DFT results

1. WAu (space group Pm-3m), (110) surface, 9.0 Å film: PBEsol surface energy σ 0.90 J/m^2
2. strontium dialuminate (space group C2/c, #15), Pb at the Al position (site 1 of 2), 1-in-16 replacement: r²SCAN total magnetic moment per cell 1 μB, largest on-site spin moment 0.268 μB
3. Pb3GeSe4 (space group Pm): rVV10 (remark: doubtful: the gap is so narrow that the bands may be inverted) hole conductivity effective mass (directional harmonic mean) 0.221 mₑ
4. Al2MoO6 (space group P42/mnm), V substituting for Mo, 1 in 4: r²SCAN substitutional energy 0.58 eV